- orthorhombic MgPdZnIn in Pmmm, No. 47: r2SCAN spectral width of the indefinite-permittivity range 0.00 eV, ⟨ε2^inter⟩ (800–2500 nm) 29
- orthorhombic La₃As₂S in Immm, No. 71: r2SCAN+rVV10 spectral width of the indefinite-permittivity range 0.00 eV, ⟨ε2^inter⟩ (800–2500 nm) 0.40
- hexagonal Nb₄C₂SbS in P6̄m2, No. 187: r2SCAN spectral width of the indefinite-permittivity range 0.00 eV, ⟨ε2^inter⟩ (800–2500 nm) 48
- orthorhombic Y₃Au₄Al₄ in Immm, No. 71: r2SCAN spectral width of the indefinite-permittivity range 0.00 eV, ⟨ε2^inter⟩ (800–2500 nm) 34
- Y2ZrZn in P4/mmm: r2SCAN spectral width of the indefinite-permittivity range 0.00 eV, ⟨ε2^inter⟩ (800–2500 nm) 44
- CaRuCu in Imma: r2SCAN spectral width of the indefinite-permittivity range 0.00 eV, ⟨ε2^inter⟩ (800–2500 nm) 25
- tetragonal AsTe in I4/mmm, No. 139: r2SCAN+rVV10 spectral width of the indefinite-permittivity range 0.00 eV, ⟨ε2^inter⟩ (800–2500 nm) 64
- K3LuB24 in Amm2: r2SCAN spectral width of the indefinite-permittivity range 0.18 eV, ⟨ε2^inter⟩ (800–2500 nm) 11
- orthorhombic LaAu in Pnma, No. 62: r2SCAN spectral width of the indefinite-permittivity range 0.00 eV, ⟨ε2^inter⟩ (800–2500 nm) 43
- NbVW6 in Cmmm: r2SCAN spectral width of the indefinite-permittivity range 0.00 eV, ⟨ε2^inter⟩ (800–2500 nm) 33
- rhombohedral LaAgO₃ in R3̄c, No. 167: r2SCAN spectral width of the indefinite-permittivity range 0.00 eV, ⟨ε2^inter⟩ (800–2500 nm) 11
- C16 Zr₂Ni in I4/mcm, No. 140: r2SCAN spectral width of the indefinite-permittivity range 0.00 eV, ⟨ε2^inter⟩ (800–2500 nm) 65
- hexagonal Tb₃Ni₇B₂ in P6₃/mmc, No. 194: r2SCAN spectral width of the indefinite-permittivity range 0.00 eV, ⟨ε2^inter⟩ (800–2500 nm) 46
- tetragonal La₂MgAg in P4/mmm, No. 123: r2SCAN spectral width of the indefinite-permittivity range 0.00 eV, ⟨ε2^inter⟩ (800–2500 nm) 34
- rhombohedral LaMg₂Au₄Al in R3̄m, No. 166: r2SCAN spectral width of the indefinite-permittivity range 0.00 eV, ⟨ε2^inter⟩ (800–2500 nm) 43
- orthorhombic Ca₂Ni₃Cu₄ in Fmmm, No. 69: r2SCAN spectral width of the indefinite-permittivity range 0.00 eV, ⟨ε2^inter⟩ (800–2500 nm) 43